DFT results

With DFT (r2SCAN), we obtain for BiGaSr4 (space group #15) an electronic density of states at the Fermi level N(EF) of 0.20 per eV per atom.
Calculations on Y8CSe3S4 (space group #166) with DFT (r2SCAN) yield an electronic density of states at the Fermi level N(EF) of 0.40 per eV per atom.
Calculations on ThAu2Hg (space group Fm-3m) with DFT (r2SCAN) yield an electronic density of states at the Fermi level N(EF) of 0.51 per eV per atom.
With DFT (r2SCAN), we obtain for In2Pd3Ti (space group #123) an electronic density of states at the Fermi level N(EF) of 0.30 per eV per atom.
With DFT (r2SCAN), we obtain for Al3Ni4Y2 (space group #64) an electronic density of states at the Fermi level N(EF) of 0.56 per eV per atom.
Calculations on Sn5La3 (space group #63) with DFT (r2SCAN) yield an electronic density of states at the Fermi level N(EF) of 0.70 per eV per atom.
Calculations on Rh4Mg8B (space group #227) with DFT (r2SCAN) yield an electronic density of states at the Fermi level N(EF) of 0.41 per eV per atom.
With DFT (r2SCAN), we obtain for Sn2MnCuSe5 (space group #36) an electronic density of states at the Fermi level N(EF) of 0.43 per eV per atom.
Calculations on WMoNiP3 (space group C2/m) with DFT (r2SCAN) yield an electronic density of states at the Fermi level N(EF) of 0.41 per eV per atom.
Calculations on SnGa3Ir4Sr2 (space group #115) with DFT (r2SCAN) yield an electronic density of states at the Fermi level N(EF) of 0.40 per eV per atom.
With DFT (r2SCAN), we obtain for Zn2Fe6B (space group #225) an electronic density of states at the Fermi level N(EF) of 0.35 per eV per atom.
Calculations on Pd2Y3Ge3 (space group #63) with DFT (r2SCAN) yield an electronic density of states at the Fermi level N(EF) of 0.27 per eV per atom.